r²SCAN predicts that a ZrNbN(100) slab [P4/nmm, #129] (6.6 Å thick film) has a work function of 3.18 eV.

r²SCAN predicts that Cu2HfP2 [P-3m1] has a volume of 15.2 Å³/atom.